Simulation summary

## Cu2SnTe3 in Imm2, (100) surface, 8.6 Å film
r2SCAN+SOC results
electron work function: 5.09 eV

## Sn2GeSi in #187, substitutional Sb impurity at the Si site (SbSi), 1 out of 8
optB86b-vdW results
remark: doubtful
near-Fermi-level density of states (DOS, window half-width ≈ 0.4 eV): 0.194 states/eV per atom